{"formula": "lead(111)–alumina(0001) (corundum type) interface", "xc": "r²SCAN+rVV10", "remark": "this method failed a lab check: a work of adhesion's change between two substrates", "interfacial cleavage energy [J/m2]": 0.61, "work of adhesion (capped at twice the metal surface energy) [J/m2]": 0.61, "contact angle [degrees]": 71, "lab value": "Pb on Al2O3 (α): work of adhesion = 0.19 J/m² ((0001) face, liquid metal, in Ar + H2, sessile drop contact angle)"}
{"formula": "germanium(110) contacted by Ag₃Sn", "xc": "r²SCAN with HSE06 band edges", "remark": "this method failed its lab check", "n-SBH [eV]": 0.64, "p-SBH [eV]": 0.02}
{"formula": "silver(001)–Zr-terminated aluminium diboride-type zirconium diboride (0001) interface", "xc": "r²SCAN+rVV10", "interfacial cleavage energy [J/m2]": 3.23, "work of adhesion (capped at twice the metal surface energy) [J/m2]": 2.59, "contact angle [degrees]": 0, "interface spacing [Å]": 2.45}
{"formula": "hafnium(0001)–rhenium trioxide-type rhenium trioxide (110) interface", "xc": "r²SCAN+rVV10", "interface spacing [Å]": 0.61}
{"formula": "platinum(II) sulfide (110)/strontium disulfide (100)", "xc": "r²SCAN+rVV10 with HSE06 band edges", "ΔEv (PtS relative to SrS₂) [eV]": -0.24, "ΔEc (PtS relative to SrS₂) [eV]": -1.05}
{"formula": "Ag₂BaS₂(0001) with a LaCu₂(0001) overlayer", "xc": "r²SCAN+rVV10", "smallest cross-interface atomic separation [Å]": 2.36, "interfacial dipole shift [eV]": 0.21}
{"formula": "InGaP₂(100) [zincblende (110)]/silver aluminum selenide (110), fit 2", "xc": "r²SCAN+rVV10 with HSE06 band edges", "remark": "this method missed its lab check", "ΔEv (InGaP₂ relative to AgAlSe₂) [eV]": 0.83, "ΔEc (InGaP₂ relative to AgAlSe₂) [eV]": 0.30}
{"formula": "α-Ga₂O₃(0001) contacted by La₃Sn₇", "xc": "r²SCAN", "interfacial energy σ [J/m2]": -1.05}
{"formula": "silicon(110) contacted by hafnium disilicide", "xc": "r²SCAN with HSE06 band edges", "remark": "this method failed its lab check", "n-SBH [eV]": 0.49, "p-SBH [eV]": 0.63, "lab value": "HfSi2 on Si: Schottky barrier for electrons = 0.55 eV (n-type)"}
{"formula": "PtSi(110)/Si₀.₅Ge₀.₅(111), Cl interstitial at the interface", "case": "impurity sheet density 1.25×10¹⁴ cm⁻²", "xc": "r²SCAN", "remark": "the Fermi level reaches a band edge; a lone dopant may differ; an idealized interface; this method failed its lab check", "n-type Schottky barrier height [eV]": 0.65, "p-type Schottky barrier height [eV]": -0.06}
{"formula": "amorphous PTaO5 on 4H-SiC", "xc": "r²SCAN with hybrid band edges", "remark": "a learned potential made the glass; this method failed a lab check: barrier for electrons", "conduction band offset (barrier for electrons) [eV]": 1.472}
{"formula": "molybdenum phosphide (0001) with a Zr₅Te₆(10-11) overlayer", "xc": "r²SCAN+rVV10", "work of separation (WoS) [J/m2]": 2.44, "smallest cross-interface atomic separation [Å]": 2.60, "contact potential Vc [eV]": -0.19}
{"formula": "3C-SiC(001) contacted by Ti₃Rh₅", "xc": "r²SCAN with HSE06 band edges", "remark": "this method failed its lab check", "n-SBH [eV]": 0.82, "p-SBH [eV]": 1.40}
{"formula": "F-43m BeS(110) on F-43m SiGe(110)", "xc": "r²SCAN+rVV10", "work of separation (WoS) [J/m2]": 0.76, "smallest cross-interface atomic separation [Å]": 2.27, "interfacial dipole shift [eV]": -0.24}
{"formula": "P63/mmc NiSb(0001) on P-3m1 La2O3(0001)", "xc": "r²SCAN+rVV10 with HSE06 band edges", "remark": "this method failed a lab check: a barrier's change between two metals on one substrate", "n-SBH [eV]": 1.70, "p-SBH [eV]": 3.57}
{"formula": "iridium(111)–Sr-terminated orthorhombic perovskite-type strontium zirconate (101) interface", "xc": "r²SCAN+rVV10", "interface spacing [Å]": 2.40}